Calculated properties

Calculations on Hf₆N (No. 162) with r2SCAN yield a bulk modulus of 133 GPa.
With r2SCAN, we obtain for dinickel boride (No. 140) a density of 8.32 g/cm³, an energy above competing phases of -20 meV/atom, a cohesive energy of 5.45 eV/atom and a states at Fermi level of 0.57 per eV per atom. Experiment gives it a density of 7.9 g/cm³ (CuAl2 type).
Calculations on InAuSe₂ (No. 166) with r2SCAN yield a volume of 27.6 Å³/atom.
With r2SCAN+rVV10, we obtain for SnAg₂BaS₄ (No. 23) a shear modulus of 18 GPa and a Young's modulus of 46 GPa.